* La2TiRh4P3 (P-4m2): r²SCAN formation energy -1.18 eV/atom
* orthorhombic Hf$_6$Fe$_5$Co (Immm, #71): r²SCAN formation energy -0.18 eV/atom
* orthorhombic cesium metaphosphate (Pnma, #62): r²SCAN formation energy -2.44 eV/atom; vs measured: CsPO3 (phase not stated): formation enthalpy = -296.7 kcal/mol (298 K)
* monoclinic CuGaTe$_4$Cl$_4$ (P2$_1$/c, #14): r2SCAN+rVV10 formation energy -0.73 eV/atom
* monoclinic Li$_3$VO$_4$·8H$_2$O (Pc, #7): r2SCAN+rVV10 formation energy -1.44 eV/atom
* orthorhombic Ba$_2$MnHfTe$_5$ (Cmc2$_1$, #36): r2SCAN+rVV10 formation energy -1.37 eV/atom
* orthorhombic Sr$_3$Mg$_5$Zn$_6$ (Immm, #71): r²SCAN formation energy -0.16 eV/atom
* rhombohedral YNi$_8$In$_3$ (R3m, #160): r²SCAN formation energy -0.19 eV/atom
* La5Zr2S12 (C2/m): r2SCAN+rVV10 formation energy -2.18 eV/atom
* rhombohedral YPd$_4$CuSn$_2$ (R$\bar{3}$m, #166): r²SCAN formation energy -0.60 eV/atom
* tetragonal Ag$_8$Al (I4/mmm, #139): r²SCAN formation energy -0.01 eV/atom
* tetragonal Fr$_5$AgPoO$_2$ (P4/mmm, #123): r2SCAN+rVV10 formation energy -1.03 eV/atom